First-principles data

Formula; Space group; Case; Method; Remark; Highest phonon wavenumber at q = 0 (without LO–TO splitting) [cm⁻¹]
tetragonal Cd2MgBeTe4; #111; +1.6% biaxial strain parallel to (001); PBEsol; without LO-TO splitting; 404
tetragonal BiZn2Sr2SbF2; #99; with the lattice vectors of Ba2Zn2BiSbF2; PET-MAD-S 1.6 (machine-learned potential); without LO-TO splitting; 231
rhombohedral GaLuSe2; #166; -; WC; without LO-TO splitting; 175
CsCl-type RuSi; #221; +1.12% shear deformation between [110] and [001]; HSE06; without LO-TO splitting; 243
SrYCuSe3; Cmcm; -; PBEsol; without LO-TO splitting; 208
trigonal ZnHgMgSe3; #156; -; PET-MAD-S 1.6 (machine-learned potential); without LO-TO splitting; 303
trigonal Ir2HfSc2; #164; -; PBEsol; without LO-TO splitting; 258
tetragonal Bi2LaO4Br; #123; uniaxially strained by -0.8% along [100]; r²SCAN; without LO-TO splitting; 513